Computed values

Crystal; Symmetry; System; Theory; Calculated electronic band gap [eV]; observed
Cd6SnO8; Fm-3m; -; HSE06; 1.41; -
Ca2Au2Al(100) surface; C2/c, monoclinic; film thickness 19.7 Å; HSE06; 0.00; -
Ta3Mo(100) surface; I4/mmm, tetragonal; film thickness 11.5 Å; MVS; 0.00; -
PbTi3O7; P2_1/m, monoclinic; -; HSE06; 3.26; -
Ca2CdAsBi; Cmc2_1, orthorhombic; -; HISS+SOC; 0.75; -
TiGe2; -; (0001) thin film, thickness ≈ 11 Å, Ta substituted for the outermost Ti; PBEsol; 0.00; -
HgS; C2, monoclinic; -; HSE06; 2.06; HgS (hexagonal, P3121): band gap = 2.0 eV (300 K)
AgSb2F12; P-1, triclinic; two-dimensional crystal, 2 layers thick; HSE06+D3(BJ); 0.00; -
Rh2B; Pnnm; (001) surface, 9.4 Å film; HISS+SOC; 0.00; -
Ag3Sn4; C2/m; -; HSE12s; 0.00; -
ScPd8; C2/m; -; HSE06; 0.00; -
ScSe5; Cmcm; sheet, 1 layer; HSE06+D3(BJ); 0.00; -